DFT results

KCaI3 (potassium calcium iodide) (space group #63) was studied in mBEEF, where its formation energy equals -1.88 eV/atom.
Within MACE-MPA-0 (machine-learned potential), CaRuO4 (space group #88) is found to have a formation energy of -1.75 eV/atom.